Simulation summary

[DFT (r2SCAN)] PdSnSe₂ in Pmn2₁: ρλ product along the least favorable axis = 121 ×10⁻¹⁶ Ω m²
[r2SCAN+rVV10 shifted to the HSE06 gap] Rb₂LiBiCl₆ in Fm3̄m: long-wavelength index of refraction = 1.83, ion-clamped dielectric constant = 3.37, refractive index at a wavelength of 589 nm = 1.88, Abbe value = 24, direct-transition absorption onset at α = 1 × 10⁴ cm⁻¹ = 4.97 eV, calculated absorption threshold measured from the band-gap energy = 0.43 eV
[DFT (r2SCAN)] Y₂PdIn in P4/mmm: ρλ product along the least favorable axis = 19.5 ×10⁻¹⁶ Ω m²
[r2SCAN+U] ZnFeSnO4 in P4122: size of the spin moment per iron atom with spin-orbit interaction included = 3.34 μB